We ran r²SCAN+rVV10 on KIn2TaCl8 (space group P-1) and found that its energy above the hull (EAH) is 70 meV/atom, its cohesion energy is 3.62 eV atom⁻¹, its density ρ is 3.49 g cm⁻³ and its formation energy E_f calculated with spin–orbit coupling (SOC) is -1.533 eV atom⁻¹.

We ran HSE06 on a nitrogen-for-oxygen substitution (NO) in magnesium zinc oxide (MgZnO₂) (space group Pmc2₁) (on the 2a site, fractional coordinates 0, 0.16, 0.62) and found that its (2+/0) level relative to the valence band maximum is 0.89 eV, its (2+/0) level's depth below the conduction band minimum is 2.97 eV, its (0/-) level relative to the valence band maximum is 2.34 eV and its (0/-) level's depth below the conduction band minimum is 1.52 eV.

We ran r²SCAN+rVV10 with HSE06 band edges on a missing sulfur atom (VS) in N2 Pt1 S2 (space group C2/m) and found that its (+/0) level relative to the valence band maximum is 0.66 eV, its (+/0) level's depth below the conduction band minimum is 2.00 eV, its (0/-) level relative to the valence band maximum is 2.03 eV, its (0/-) level's depth below the conduction band minimum is 0.63 eV, its (-/2-) level relative to the valence band maximum is 2.56 eV and its (-/2-) level's depth below the conduction band minimum is 0.11 eV.

We ran r2SCAN on the (001) facet of calcium silicide (CaSi₂) (space group I4₁/amd) (Si termination above Si) and found that its E_vac − EF is 5.1 eV.

We ran r²SCAN with HSE06 band edges on an oxygen-on-fluorine antisite (OF) in Ba2 F1 O3 Sc1 (space group I4mm) (remark: further charges may be stable) and found that its (0/-) level relative to the valence band maximum is 0.97 eV and its (0/-) level's depth below the conduction band minimum is 4.07 eV.

We ran r2SCAN on the (001) facet of strontium scandium oxide (SrSc₂O₄) (space group Cmcm) (O termination above Sc and, on the other side, SrO termination above O) and found that its surface energy averaged over both terminations is 1.29 J/m², its position of filled surface states above the valence band edge is 0.17 eV and its mean tensile surface stress τ (in-plane average) is -0.4 N/m.

When the (10-14) surface of NiCO3 (space group R-3c) (ending in O over NiCO, from the bulk band edges) is calculated with r²SCAN+U, the electron affinity (EA) is 3.4 eV.

We ran r²SCAN+rVV10 on the intermetallic SrBi₃ (110) surface (space group Pm3̄m) (a half layer of Bi termination above SrBi) and found that its E_vac − EF is 4.0 eV.

We ran r2SCAN on the (0001) facet of strontium magnesium phosphide (SrMg₅P₄) (space group P3̄m1) (a half layer of Mg termination above P) and found that its surface formation energy is 0.6 J/m².

We ran r²SCAN+rVV10 with HSE06 band edges on interstitial lanthanum (Laᵢ) in intermetallic La₃Au₃Bi₄ (space group I4̄3d) and found that its (3+/2+) level relative to the valence band maximum is 0.66 eV and its (3+/2+) level's depth below the conduction band minimum is 0.11 eV.

We ran r2SCAN on the (100) facet of barium iridium oxide (Ba₃IrO₅) (space group Immm) (Ba₃IrO₅ termination above Ba₃IrO₅) and found that its change in distance of the outermost Ir atoms from the slab midplane on relaxation is 0.07 angstrom.

When the (210) surface of Al4SnO7 (space group Pmn21) (ending in AlO3 over Al, from the bulk band edges) is calculated with r2SCAN, the electron affinity (EA) is 3.1 eV.